AlHF2 adsorbed on the Mo(110) surface / rev-vdW-DF2 (remark: this method missed its lab check; a bond is so stretched that an adsorbate may be little more than its pieces) / adsorption energy ΔE_ads (exothermic negative) -2.43 eV / formation energy relative to Al(s), HF(g) and H2(g) -4.64 eV
aqueous oxidation of the Si-H bond of Si(SiH3)(CH3)(OH)-H (a cluster model of silicon with carbon) by H2O2, multistep oxidation in 1 M etchant with 3 extra explicit solvent waters / PBE0-D3(BJ)/SMD//B3LYP-D4 (remark: this method missed its lab check) / ΔG of the reactant complex vs. separated reactants (25 °C) 19.6 kJ mol⁻¹ / Gibbs free energy of the intermediate (adduct) relative to the separated reactants at 25 °C 89.4 kJ mol⁻¹ / ΔG‡ of TS2 for H transfer with O–H formation, Si–H cleavage and O–O cleavage at 25 °C, measured from the separated reactants 104.8 kJ mol⁻¹ / ΔG(separated reactants → product complex) at 25 °C -425.5 kJ mol⁻¹